DFT results

We ran transition-state theory on r2SCAN+rVV10 on the reaction Ru(tmm)(CO)3 → Ru(tmm)(CO)2* + CO (Ru(tmm)(CO)3 = tricarbonyl(trimethylenemethane)ruthenium) at a full inhibitor layer of acetic acid (bound by AcOH + OH* → C2H3O2* + H2O; 4.1 per nm²), less one molecule per cell, on amorphous TiO₂ with 4.1 OH/nm² (1.46 nm² cell, gas at 10 Pa) (remark: not checked against measurements; from a constrained structure, not a true saddle; one patch of a glass that a learned potential made; with estimated vibrations) and found that its log10 of the attempt frequency for reaction from the adsorbed state in s⁻¹ at 250 °C is 12.7 and its log10 of the first-order rate constant for reaction of the adsorbed species, in s⁻¹, at 250 °C is -3.7.

When an O atom (neighbours Zn at 1.95 Å (which has 4 O), Zn at 2.01 Å (4 O), In at 2.23 Å (4 O), In at 2.30 Å (7 O); 2.72 Å from the defect) at an O vacancy (charge +1; the missing O was bonded to 1 In and 3 Zn; nearest metals In at 1.7 Å, Zn at 2.2 Å, Zn at 2.4 Å, Zn at 2.9 Å and Zn at 3.3 Å) in amorphous In-Zn oxide (In:Zn = 1:1) is calculated with DFT (r2SCAN) (remark: a learned potential made the glass; it may ionize in a larger cell; this form is never the stable one in HSE06), the atomic s spin population ρ_s in the PAW sphere is 0.005 electrons and the atomic p spin population (PAW sphere) is 0.056 electrons.

When tetragonal (P42/nmc) HfO2 with La on 6.25% of the cation sites and compensating vacancies on 1.56% of the O sites (clamped to the polar phase's (111) plane at -1% biaxial strain, in its own lowest orientation, one quasi-random Hf30La2O63 cell) is calculated with r2SCAN+rVV10 (remark: the tetragonal cell is distorted, and is tetragonal only on average), the crystal density is 10.276 g cm⁻³ and the effective frequency of the polar lattice vibrations is 243 1/cm.

When the reaction Ru(EtCp)(dmpd)* → Ru(CH3C(CH)CHC(CH2)CH3)(EtCp)* + H* on Ru(0001) (dmpd: 2,4-dimethylpentadienyl) is calculated with rev-vdW-DF2 (remark: this method missed its lab check; an adsorbed state has a lower form, perhaps behind a barrier), the forward activation barrier from the adsorbed reactant is 0.38 eV.